Computed values

When free holes in cubic caesium cadmium chloride is calculated with HSE06 + SOC, the highest power factor over relaxation time (300 K) is 28 ×10¹⁰ W/(m K² s), the highest power factor over relaxation time (600 K) is 48 ×10¹⁰ W/(m K² s) and the highest power factor over relaxation time (900 K) is 65 ×10¹⁰ W/(m K² s).
When ZnGeSe2 (P3m1) is calculated with r2SCAN + SOC, the undoped carriers of each sign (600 K) is 3.4e+14 per cm³ and the undoped carriers of each sign (900 K) is 4.4e+16 per cm³.
When Be₂SnSiAs₄ (I-4) is calculated with r2SCAN, the mean longitudinal polar phonon is 38 meV.
We ran r2SCAN+rVV10 on BaAu₂SnS₄ (I222) (temperature: 600 K) and found that its lattice thermal conductivity within one 100 nm grain (a) is 0.77 W/(m K), its lattice thermal conductivity within one 100 nm grain (b) is 0.32 W/(m K) and its lattice thermal conductivity within one 100 nm grain (c) is 0.52 W/(m K).
We ran r2SCAN on Ti₃ZnN (Cmcm) and found that its vibrational free energy (50 K) is 54 meV/atom, its vibrational free energy (100 K) is 52 meV/atom, its vibrational free energy (200 K) is 42 meV/atom, its vibrational free energy (298 K) is 23 meV/atom, its vibrational free energy (600 K) is -73 meV/atom and its vibrational free energy (1000 K) is -258 meV/atom.
We ran r2SCAN on RbGaPH (P3m1) (temperature: 300 K) and found that its lattice thermal conductivity within one 100 nm grain (a) is 2.6 W/(m K), its lattice thermal conductivity within one 100 nm grain (b) is 2.6 W/(m K) and its lattice thermal conductivity within one 100 nm grain (c) is 1.6 W/(m K).
We ran HSE06 + SOC on electrons in ThTe3 (P21/m) and found that its Seebeck coefficient at 900 K (doping 1e+18 per cm³) is -453 μV/K, its Seebeck coefficient at 900 K (doping 1e+19 per cm³) is -462 μV/K, its Seebeck coefficient at 900 K (doping 1e+20 per cm³) is -277 μV/K and its Seebeck coefficient at 900 K (doping 1e+21 per cm³) is -105 μV/K.
We ran r2SCAN on La₃Y₅O₁₂ (P1) and found that its highest polar longitudinal frequency is 590 cm-1.
We ran r2SCAN+U on V2O3 (C2/c) and found that its highest phonon frequency is 696 cm-1, its highest longitudinal phonon frequency at gamma is 696 cm-1, its mean phonon frequency is 389 cm-1, its Debye temperature of the mean phonon frequency is 746 K, its widest phonon gap is 0 cm-1 and its zero point energy is 72.3 meV/atom. In the lab, V2O3 (R-3c) shows a Debye temperature of 580 K.
We ran r2SCAN on BaSr₂Sc₂O₆ (I4/mmm) (remark: has imaginary modes) and found that its most imaginary phonon frequency is -79 cm-1, its highest phonon frequency is 748 cm-1 and its highest longitudinal phonon frequency at gamma is 748 cm-1.
We ran r2SCAN on copper thiophosphate (I-42m) and found that its highest phonon frequency is 491 cm-1, its highest longitudinal phonon frequency at gamma is 489 cm-1, its mean phonon frequency is 228 cm-1, its Debye temperature of the mean phonon frequency is 438 K, its widest phonon gap is 86 cm-1 and its zero point energy is 42.5 meV/atom.
We ran r2SCAN on Cd4BeS5 (I-4) and found that its largest Pockels coefficient is 3.03 pm/V, its largest n3r is 38.6 pm/V and its largest n3r over the permittivity along the field is 4.23 pm/V.